Calculated properties

Formula & Symmetry & Functional & Energy of mixing ΔE_mix (reference states: TiO2 and ZrO2, both in space group C2/m) [meV atom⁻¹] \\
\hline
ZrTiO4 & Cm & PBEsol & 27.80 \\